Computed values

Calculations on ordered Ba1.5Sr1.5OS2 in #8 with Hartree-Fock yield a highest phonon frequency at q = 0 for the cell used in the calculation of 347.5 1/cm.
With r2SCAN, we obtain for Cu2SiTeS2 in Cc a highest phonon frequency at q = 0 for the cell used in the calculation of 484.7 1/cm and a ΔE_mix vs. Imm2 Cu2SiS3 and Imm2 Cu2SiTe3 of 71.35 meV/atom.
Calculations on MgV2S5O in #8 with r2SCAN yield a highest phonon frequency at q = 0 for the cell used in the calculation of 597.9 1/cm.
Calculations on Rb3Cr3Se2S4 in #1 with HSE06 yield a highest phonon frequency at q = 0 for the cell used in the calculation of 328.9 1/cm, a max. atomic spin moment m_s of 3.097 μB and a ΔE_mix vs. R3m RbCrSe2 and R3m RbCrS2 of 9.360 meV/atom.
Calculations on SrPdAs in #63 with r2SCAN yield a highest phonon frequency at q = 0 for the cell used in the calculation of 221.7 1/cm.
With PBEsol, we obtain for Sr2PtO4 in #65 a highest phonon frequency at q = 0 for the cell used in the calculation of 525.1 1/cm.
With rVV10, we obtain for FeF4 in #65 (under uniaxial strain of -0.75% in the [100] direction) (remark: not the ground state) a highest phonon frequency at q = 0 for the cell used in the calculation of 749.6 1/cm, a max. atomic spin moment m_s of 3.012 μB, an energy relative to the unstrained structure of 0.124 meV/atom and a uniaxial normal stress (compression negative) of -0.080 GPa.
With LDA, we obtain for Ca2PdO4 in #65 a highest phonon frequency at q = 0 for the cell used in the calculation of 549.2 1/cm.
Calculations on Na3VO8 in I-42m with r2SCAN yield a highest phonon frequency at q = 0 for the cell used in the calculation of 959.6 1/cm.
With r2SCAN, we obtain for ordered Mg0.5Hg0.5Te in #115 a highest phonon frequency at q = 0 for the cell used in the calculation of 253.2 1/cm and a ΔE_mix vs. F-43m HgTe and F-43m MgTe of 13.22 meV/atom.
With PBEsol, we obtain for CaAl2C2 in #164 a highest phonon frequency at q = 0 for the cell used in the calculation of 662.6 1/cm.
Calculations on KNa3SiCN4 in #8 with r2SCAN yield a highest phonon frequency at q = 0 for the cell used in the calculation of 1986 1/cm.
Calculations on BePbCd2S4 in #121 with PET-OMat-S (machine-learned potential) yield a highest phonon frequency at q = 0 for the cell used in the calculation of 468.1 1/cm.
With HSE06, we obtain for Na2GeBr3Cl in #38 a highest phonon frequency at q = 0 for the cell used in the calculation of 198.7 1/cm.
With PET-OMat-S (machine-learned potential), we obtain for Rb2TaF4 in Fmmm (remark: doubtful: the cells may differ in a second way, such as a distortion that only some of them made, so their differences needn't come from the stated change) a highest phonon frequency at q = 0 for the cell used in the calculation of 392.9 1/cm.
With PET-MAD-S 1.6 (machine-learned potential), we obtain for Si2CGe in Fmm2 a highest phonon frequency at q = 0 for the cell used in the calculation of 718.5 1/cm.
Calculations on Y4Te3Se2S2 in C2 with r2SCAN yield a highest phonon frequency at q = 0 for the cell used in the calculation of 262.1 1/cm.
With MACE-MPA-0 (machine-learned potential), we obtain for ordered Ga0.75Al0.25As in #38 a highest phonon frequency at q = 0 for the cell used in the calculation of 331.5 1/cm.
Calculations on K2NaH3F6 in #12 with r2SCAN yield a highest phonon frequency at q = 0 for the cell used in the calculation of 1417 1/cm and a ΔE_mix vs. R-3m KHF2 and R-3m NaHF2 of 4.954 meV/atom.
With r2SCAN+D3(BJ)-ATM, we obtain for CsInCl3 in #148 a highest phonon frequency at q = 0 for the cell used in the calculation of 260.6 1/cm.
With Stillinger-Weber (force field), we obtain for ordered Cd0.5Hg0.5Te in #31 a highest phonon frequency at q = 0 for the cell used in the calculation of 218.1 1/cm and a ΔE_mix vs. P42/mnm CdTe and P42/mnm HgTe of -0.620 meV/atom.
With HSE06, we obtain for Rb2Zn2OSeS in Cm a highest phonon frequency at q = 0 for the cell used in the calculation of 650.2 1/cm and a ΔE_mix vs. C2/m Rb2Zn2OS2 and C2/m Rb2Zn2OSe2 of 4.199 meV/atom.
With r2SCAN, we obtain for ordered In0.75Al0.25As0.5P0.5 in #35 a highest phonon frequency at q = 0 for the cell used in the calculation of 385.0 1/cm.
With r2SCAN+rVV10, we obtain for Al3Pb in Pm-3m a highest phonon frequency at q = 0 for the cell used in the calculation of 213.3 1/cm.
Calculations on ordered Ta0.75Nb0.25NO in #1 with r2SCAN yield a highest phonon frequency at q = 0 for the cell used in the calculation of 837.0 1/cm and a ΔE_mix vs. P21/c TaNO and P21/c NbNO of -0.018 meV/atom.
Calculations on Rb2KTeF in P4/mmm with PBEsol yield a highest phonon frequency at q = 0 for the cell used in the calculation of 224.6 1/cm and a ΔE_mix vs. Pm-3m Rb3TeF and Pm-3m K3TeF of 7.201 meV/atom.
With r2SCAN, we obtain for NbVBr6 in #139 (remark: doubtful: the result may have an error that comes from the set-up or the analysis) a highest phonon frequency at q = 0 for the cell used in the calculation of 299.0 1/cm.
With r2SCAN, we obtain for Y4ZrTa3As4 in C2/m a highest phonon frequency at q = 0 for the cell used in the calculation of 247.6 1/cm.
With r2SCAN, we obtain for ordered In0.5GaAl1.5As2Bi in #8 a highest phonon frequency at q = 0 for the cell used in the calculation of 351.8 1/cm.
Calculations on Ba2GeTe4 in #11 with PET-OMat-S (machine-learned potential) yield a highest phonon frequency at q = 0 for the cell used in the calculation of 221.4 1/cm.
With MACE-MPA-0 (machine-learned potential), we obtain for Ag2In4Ni2Bi3Sb in #5 (remark: doubtful: the cells may differ in a second way, such as a distortion that only some of them made, so their differences needn't come from the stated change) a highest phonon frequency at q = 0 for the cell used in the calculation of 142.2 1/cm.
Calculations on Zn2SnO4 in I-42d with HSE06 yield a highest phonon frequency at q = 0 for the cell used in the calculation of 711.3 1/cm.